DFT-PBEsol run on Mn4C (space group Pm-3m) (remark: doubtful) finished: net magnetic moment μ = 0.0 μB/atom